Simulation summary

r2SCAN meta-GGA predicts that an O atom (bonded to 1 In and 3 Zn; 2.72 Å from the defect) at an O vacancy with one H 2.8 Å away (charge -1; as H on metal; the missing O was bonded to 1 In, 1 Ga and 2 Zn; the metals nearest to the vacant site are Ga at 1.5 Å, In at 1.8 Å, Zn at 2.7 Å, Zn at 2.9 Å and Zn at 3.0 Å) in amorphous In-Ga-Zn oxide (In:Ga:Zn = 3:1:2) (remark: not checked against measurements; a learned potential made the glass; it may ionize in a larger cell; metals trap two of the electrons, and in HSE06 such forms are almost never as stable as charge +1; without the cell's charged background, about 0.2 eV higher per unit of positive charge; with the core hole its sign may differ) has an initial-state contribution to the O 1s binding energy shift from the average over O atoms in the defect-free film of 0.18 eV and an initial-state chemical shift of the O 1s XPS binding energy from the same atom's defect-free value of 0.06 eV.
r2SCAN meta-GGA gives an O atom (bonded to 1 In and 2 Ga; 2.56 Å from the defect) at interstitial H (charge -1; as a hydroxyl; nearest metals Ga at 2.4 Å, Ga at 2.4 Å, Ga at 2.5 Å, In at 2.6 Å and Ga at 3.1 Å) in amorphous In-Ga oxide (In:Ga = 1:2) (remark: not checked against measurements; a learned potential made the glass; metals trap two of the electrons, and in HSE06 such forms are almost never as stable as charge +1; includes a lasting rearrangement of the glass; without the cell's charged background, about 0.2 eV higher per unit of positive charge; with the core hole its sign may differ) an initial-state contribution to the O 1s binding energy shift from the average over O atoms in the defect-free film of -0.03 eV and an initial-state chemical shift of the O 1s XPS binding energy from the same atom's defect-free value of -0.60 eV.